{"formula": "cubic yttrium sesquioxide", "sg": "Ia-3, cubic", "case": "complex of an Al substitutional on Y and the O vacancy, charge +1, spin 1/2, on the Y site with 6 O at a mean 2.28 Å, about C1 symmetry, nucleus: Y with 5 O at 2.20 to 2.34 Å, 4.1 Å from the atom with the most spin", "xc": "HSE", "remark": "hardly checked against measurements for such a metal; the orbital term is left out, and may be large; the isotropic part lacks core polarization", "smallest-magnitude principal value of the ⁸⁹Y hyperfine tensor [MHz]": -67.5, "⁸⁹Y principal hyperfine coupling constant (intermediate in magnitude) [MHz]": -67.8, "⁸⁹Y HFC principal value (largest in magnitude) [MHz]": -82.6}
{"formula": "alpha-quartz germanium(IV) oxide", "sg": "P3121, trigonal", "case": "complex of an Y substitutional on Ge and an Y substitutional on Ge, charge -1, spin 1/2, about C1 symmetry, nucleus: Y with 6 O at 2.10 to 2.91 Å, part of the defect, 6.58 Å from the atom with the most spin", "xc": "HSE", "remark": "this charge is never the stable one; the isotropic part lacks core polarization", "smallest-magnitude principal value of the ⁸⁹Y hyperfine tensor [MHz]": 0.01, "⁸⁹Y principal hyperfine coupling constant (intermediate in magnitude) [MHz]": 0.03, "⁸⁹Y HFC principal value (largest in magnitude) [MHz]": 0.05}